Computed values

rev-vdW-DF2 predicts that the band of the O-H stretch of weakly hydrogen-bonded OH bonded to Si (the lower in wavenumber of 2 such; one mode per cell) at the reacting site before the step O-Hf(C5H5)2Cl* + H2O → O-Hf(C5H5)2(OH)* + HCl (earlier: HfCp2Cl2 binds at O-H and loses Cl as HCl) on low-cristobalite SiO2(101) (single-silanol coverage: 4.9 nm⁻²) (simulation cell of 1.6 nm²) (remark: such values missed their lab check in r2SCAN+rVV10) has a harmonic wavenumber of 3545 1/cm.